Task: estimate the PBEsol result for neutral V(Ag) in LaScAgGa (F-43m, no. 216) (periodic cell with 32 atoms).
Answer: mean density of states in a window of roughly ±0.4 eV centred on EF 0.970 states/eV per atom

Q: What does PBEsol give for Y₂Co₃Al (R-3m, no. 166)?
A: The mean density of states in a window of roughly ±0.4 eV centred on EF is 1.144 states/eV per atom.

Q: What does HSE12s give for Hf substituting for V in Ta5VSn2 (P-4m2) (1 in 4)?
A: The mean density of states in a window of roughly ±0.4 eV centred on EF is 0.792 states/eV per atom.

Task: estimate the HSE06 result for Mg₃Ag₂Ga₉ (C2/m, no. 12) (remark: doubtful).
Answer: mean density of states in a window of roughly ±0.4 eV centred on EF 0.233 states/eV per atom

Q: What does LDA give for Cd(Ga) (site 2 of 4) in In₄Ga₄N₇As (Pm, no. 6) (12.5% Cd-doped)?
A: The mean density of states in a window of roughly ±0.4 eV centred on EF is 0.044 states/eV per atom.

Task: estimate the mBEEF result for neutral Sn(Pt) (5-fold site) in Ba₂Pt₃AgSn₄ (P-4m2, no. 115) (periodic cell with 30 atoms).
Answer: mean density of states in a window of roughly ±0.4 eV centred on EF 0.473 states/eV per atom

Q: What does GAM give for Al(As) (site 1 of 2) in La₅As₄S (Fmmm, no. 69) (1 out of 12)?
A: The mean density of states in a window of roughly ±0.4 eV centred on EF is 0.798 states/eV per atom.

Q: What does mBEEF give for SnSi₆C₂Ge₅ (R3m, no. 160)?
A: The mean density of states in a window of roughly ±0.4 eV centred on EF is 0.043 states/eV per atom.

Task: estimate the HSE06 result for Ta(Nb) in NbSi (P2₁3, no. 198) (1 out of 16).
Answer: mean density of states in a window of roughly ±0.4 eV centred on EF 0.322 states/eV per atom

Task: estimate the PBEsol result for BaIrRhO₆ (P312, no. 149) (remark: doubtful: the average over energy may be far from the value at the Fermi level itself, and can even change the other way).
Answer: mean density of states in a window of roughly ±0.4 eV centred on EF 0.639 states/eV per atom

Task: estimate the rVV10 result for TaMo₃Se₈ (Pm, no. 6).
Answer: mean density of states in a window of roughly ±0.4 eV centred on EF 0.361 states/eV per atom

Q: What does BEEF-vdW give for AgSnSi2Te4 (P2/m)?
A: The mean density of states in a window of roughly ±0.4 eV centred on EF is 0.344 states/eV per atom.